reaction TiCpCl3* → TiCpCl2* + Cl* on Si-terminated C54-TiSi2(111) precovered with 8.8 Cl per nm², cell cross-section 1.36 nm^2 by optB88-vdW//rev-vdW-DF2 (remark: the same calculation in rev-vdW-DF2 missed its lab check on clean surfaces' barriers; the layer has a lower arrangement that the search missed; the surface itself rearranges; counts from the reactant's rearranged layer; the top may be too high, as its layer is in a higher form than the reactant's; the search may have missed a lower arrangement of the layer; may include a further rebuilding of the surface; no saddle, and the path may rise further) → energy of the proposed path's top relative to the gas-phase reactant 1.28 eV
TaI5(ads) on Al3Ta(110) (Al-term., 3.6 CH3CH(CH2)CH3/nm² preadsorbed), cell cross-section 1.4 nm^2 by r²SCAN+rVV10//rev-vdW-DF2 (remark: a rough estimate, and no saddle) → energy to press the molecule through the layer, relative to the gas 1.48 eV